{"compound": "amorphous SiO2 with 4.1 OH per 100 Å² of surface", "system": "reaction O-H* + Ru(EtCp)2 → O-Ru(EtCp)* + EtCpH (Ru(EtCp)2 = bis(ethylcyclopentadienyl)ruthenium) at a full inhibitor layer of butyl(dimethylamino)dimethylsilane (bound by SiMe2(nBu)(NMe2) + H* → SiC6H15* + C2H7N; 2.1 per nm²), 10 Pa gas pressure, 1.45 nm² cell", "method": "transition-state theory on HSE06-D3(BJ)//r²SCAN+rVV10", "remark": "not checked against measurements; one patch of a glass that a learned potential made; the separated products may be too high; the slab has a lower form; with estimated vibrations", "Arrhenius activation energy of the gaseous product's desorption step, 250 °C [eV]": 0.64, "250 °C desorption rate constant of the gaseous product, as log10(k/s⁻¹)": 11.6}
{"compound": "amorphous Al2O3 with 7.2 OH per 100 Å² of surface", "system": "reaction OH* + Si(nBu)(OH)3 → C4H11O3Si* + H2O (Si(nBu)(OH)3 = butyltrihydroxysilane), 10 Pa gas pressure, 1.11 nm² cell", "method": "transition-state theory on ωB97M-V//r²SCAN+rVV10", "remark": "not checked against measurements; one patch of a glass that a learned potential made; the slab has a lower form; with estimated vibrations", "Arrhenius activation energy of the gaseous product's desorption step, 250 °C [eV]": 0.84, "250 °C desorption rate constant of the gaseous product, as log10(k/s⁻¹)": 8.1}
{"compound": "TiN (100), bare", "system": "reaction [C5H7O2]* + Mo(C6H6)2 → [C5H7O2]Mo(C6H6)* + C6H6 at a full inhibitor layer of acetylacetone (enol) (bound by Hacac → C5H7O2* + ½ H2; 3.4 per nm²), less one molecule per cell,, 10 Pa gas pressure, 1.78 nm² cell", "method": "transition-state theory on r²SCAN+rVV10", "remark": "not checked against measurements; with estimated vibrations", "Arrhenius activation energy of the gaseous product's desorption step, 250 °C [eV]": 0.34, "log10 of the prefactor of desorption of the gaseous product in s⁻¹ at 250 °C": 15.9, "250 °C desorption rate constant of the gaseous product, as log10(k/s⁻¹)": 12.6}
{"compound": "amorphous Si3N4 with 4.3 NH2 and 4.3 NH per nm²", "system": "reaction N-H* + TiI4 → N-TiI3* + HI, 1.16 nm² cell, gas at 10 Pa", "method": "transition-state theory on rev-vdW-DF2//r²SCAN+rVV10", "remark": "not checked against measurements; its edge-sharing tetrahedra may be unusually reactive; one patch of a glass that a learned potential made; other bonds change too; the adsorbed by-product has given its proton to another atom; the slab has a lower form", "Arrhenius activation energy of the gaseous product's desorption step, 250 °C [eV]": 0.75, "250 °C desorption rate constant of the gaseous product, as log10(k/s⁻¹)": 8.6}